formula	symmetry	theory	remark	mixing enthalpy with respect to P$\bar{3}$ BaTiP$_2$S$_8$ and P$\bar{3}$ BaTiAs$_2$S$_8$ [meV atom⁻¹]
BaTiAsPS$_8$	P3	HISS	doubtful: it includes the strain energy of another functional's geometry	1.479